First-principles data

Na2LaRuO6 in Fm-3m, no. 225 was studied in MACE-MPA-0 (machine-learned potential) (remark: doubtful: the cell is unstable against strain in DFT), where its elastic stiffness c11 equals 198.8 GPa, its elastic stiffness c12 equals 47.08 GPa and its elastic stiffness c44 equals -44.80 GPa.
Within SevenNet-l3i5 (machine-learned potential), KBrF6 in R-3m, no. 166 (remark: doubtful: the cell is unstable against strain in DFT) is found to have an elastic stiffness c11 of 27.42 GPa, an elastic stiffness c12 of 12.68 GPa, an elastic stiffness c13 of 8.70 GPa, an elastic stiffness c33 of 38.85 GPa and an elastic stiffness c44 of -4.90 GPa.
Within PET-OMat-S+D3(BJ) (machine-learned potential), AsSeBr in P3m1, no. 156 is found to have an elastic stiffness c11 of 63.60 GPa, an elastic stiffness c12 of 19.19 GPa, an elastic stiffness c13 of -0.34 GPa, an elastic stiffness c33 of 3.73 GPa and an elastic stiffness c44 of -0.62 GPa.
Within HSE, Ba2La2O5 in P4/mmm, no. 123 (remark: doubtful: the cell is unstable against strain in DFT) is found to have an elastic stiffness c11 of 103.7 GPa, an elastic stiffness c12 of 122.7 GPa, an elastic stiffness c13 of 60.27 GPa, an elastic stiffness c33 of 89.66 GPa and an elastic stiffness c44 of 19.24 GPa.
Within PET-OMat-S (machine-learned potential), AuCu6In in P-6m2 is found to have an elastic stiffness c11 of 136.5 GPa, an elastic stiffness c12 of 139.6 GPa, an elastic stiffness c13 of 95.73 GPa, an elastic stiffness c33 of 198.2 GPa and an elastic stiffness c44 of 24.84 GPa.
VWGe in P4/nmm, no. 129 was studied in PET-OMat-S (machine-learned potential), where its elastic stiffness c11 equals 146.2 GPa, its elastic stiffness c12 equals 254.5 GPa, its elastic stiffness c13 equals 118.0 GPa, its elastic stiffness c33 equals 337.4 GPa and its elastic stiffness c44 equals 49.98 GPa.
Within MACE-MPA-0 (machine-learned potential), La4RhAu2In in R-3m is found to have an elastic stiffness c11 of 60.21 GPa, an elastic stiffness c12 of 57.14 GPa, an elastic stiffness c13 of 40.87 GPa, an elastic stiffness c33 of 87.03 GPa and an elastic stiffness c44 of 11.41 GPa.
Within GGA-PBEsol, NaBSe2 in I-42d (on the lattice of AgBSe2) is found to have an elastic stiffness c11 of 122.9 GPa, an elastic stiffness c12 of 80.07 GPa, an elastic stiffness c13 of 65.20 GPa, an elastic stiffness c33 of 69.02 GPa and an elastic stiffness c44 of -3.82 GPa.
V6CO2 in P-31m, no. 162 was studied in PET-MAD-S 1.6 (machine-learned potential), where its elastic stiffness c11 equals 289.8 GPa, its elastic stiffness c12 equals 233.0 GPa, its elastic stiffness c13 equals 213.4 GPa, its elastic stiffness c33 equals 307.8 GPa and its elastic stiffness c44 equals 45.96 GPa.
Within r²SCAN, RhPdBi in P4/nmm, no. 129 (remark: doubtful: the cell is unstable against strain in DFT) is found to have an elastic stiffness c11 of 166.0 GPa, an elastic stiffness c12 of 97.71 GPa, an elastic stiffness c13 of 100.8 GPa, an elastic stiffness c33 of 210.4 GPa and an elastic stiffness c44 of -21.24 GPa.
Within PET-OMat-S (machine-learned potential), YbBiO4 in I41/amd, no. 141 (remark: doubtful: the cell is unstable against strain in DFT) is found to have an elastic stiffness c11 of 169.9 GPa, an elastic stiffness c12 of 51.51 GPa, an elastic stiffness c13 of 84.16 GPa, an elastic stiffness c33 of 272.3 GPa and an elastic stiffness c44 of 37.64 GPa.
Within PET-MAD-S 1.6 (machine-learned potential), Li2TcF6 in P-3m1, no. 164 is found to have an elastic stiffness c11 of 56.92 GPa, an elastic stiffness c12 of 27.06 GPa, an elastic stiffness c13 of 3.27 GPa, an elastic stiffness c33 of 9.36 GPa and an elastic stiffness c44 of -1.46 GPa.
Within PET-OMat-S (machine-learned potential), Sr2Pt3LiSn4 in P-4m2, no. 115 is found to have an elastic stiffness c11 of 100.7 GPa, an elastic stiffness c12 of 42.71 GPa, an elastic stiffness c13 of 66.47 GPa, an elastic stiffness c33 of 91.58 GPa and an elastic stiffness c44 of -16.35 GPa.
CsAg2P in I41/amd, no. 141 was studied in MACE-MPA-0 (machine-learned potential) (remark: doubtful: it relaxed to a cell whose proportions differ from the given one's by over 8%), where its elastic stiffness c11 equals 33.99 GPa, its elastic stiffness c12 equals 37.25 GPa, its elastic stiffness c13 equals 21.13 GPa, its elastic stiffness c33 equals 33.92 GPa and its elastic stiffness c44 equals -3.90 GPa.
Within GGA-PBEsol, TiC in P-6m2, no. 187 (remark: doubtful: the cell is unstable against strain in DFT) is found to have an elastic stiffness c11 of 367.9 GPa, an elastic stiffness c12 of 103.4 GPa, an elastic stiffness c13 of 171.6 GPa, an elastic stiffness c33 of 457.8 GPa and an elastic stiffness c44 of -75.74 GPa.
Within MACE-MPA-0 (machine-learned potential), SnHgZn2S4 in I-42m, no. 121 is found to have an elastic stiffness c11 of 55.34 GPa, an elastic stiffness c12 of 40.36 GPa, an elastic stiffness c13 of 42.40 GPa, an elastic stiffness c33 of 70.85 GPa and an elastic stiffness c44 of -20.26 GPa.
Within SevenNet-0 (machine-learned potential), LaAl2Si2 in P-3m1 is found to have an elastic stiffness c11 of 94.75 GPa, an elastic stiffness c12 of 50.48 GPa, an elastic stiffness c13 of 63.41 GPa, an elastic stiffness c33 of 102.7 GPa and an elastic stiffness c44 of -2.81 GPa.
Within PET-OMat-S (machine-learned potential), Ag4S3 in I41/amd, no. 141 is found to have an elastic stiffness c11 of 56.43 GPa, an elastic stiffness c12 of 33.19 GPa, an elastic stiffness c13 of 52.04 GPa, an elastic stiffness c33 of 94.52 GPa and an elastic stiffness c44 of -3.60 GPa.
Nb2TiWC4 in P3m1, no. 156 was studied in GGA-PBEsol (remark: doubtful: the cell is unstable against strain in DFT), where its elastic stiffness c11 equals 302.3 GPa, its elastic stiffness c12 equals 335.9 GPa, its elastic stiffness c13 equals 82.71 GPa, its elastic stiffness c33 equals 237.0 GPa and its elastic stiffness c44 equals 74.24 GPa.
AgLi2AcBi2 in P-3m1 was studied in SevenNet-0 (machine-learned potential), where its elastic stiffness c11 equals 51.35 GPa, its elastic stiffness c12 equals 29.01 GPa, its elastic stiffness c13 equals 34.75 GPa, its elastic stiffness c33 equals 48.82 GPa and its elastic stiffness c44 equals 7.15 GPa.
KMg4PAs2 in P4/mmm, no. 123 was studied in MACE-MPA-0 (machine-learned potential), where its elastic stiffness c11 equals 71.05 GPa, its elastic stiffness c12 equals 17.48 GPa, its elastic stiffness c13 equals 13.01 GPa, its elastic stiffness c33 equals 50.78 GPa and its elastic stiffness c44 equals -0.86 GPa.
Within PET-MAD-S 1.6 (machine-learned potential), K2CdSiS4 in I-42m, no. 121 (remark: doubtful: the cell is unstable against strain in DFT) is found to have an elastic stiffness c11 of 43.53 GPa, an elastic stiffness c12 of 34.33 GPa, an elastic stiffness c13 of 23.53 GPa, an elastic stiffness c33 of 75.37 GPa and an elastic stiffness c44 of -1.39 GPa.
Hf3TiO8 in I-42m, no. 121 was studied in SevenNet-l3i5+D3(BJ) (machine-learned potential) (remark: doubtful: the cell is unstable against strain in DFT), where its elastic stiffness c11 equals 344.7 GPa, its elastic stiffness c12 equals 203.7 GPa, its elastic stiffness c13 equals 98.44 GPa, its elastic stiffness c33 equals 292.1 GPa and its elastic stiffness c44 equals -0.16 GPa.
Within PET-OMat-S (machine-learned potential), CaPt2ZnSi in P4/nmm is found to have an elastic stiffness c11 of 134.4 GPa, an elastic stiffness c12 of 68.20 GPa, an elastic stiffness c13 of 109.7 GPa, an elastic stiffness c33 of 155.6 GPa and an elastic stiffness c44 of 37.45 GPa.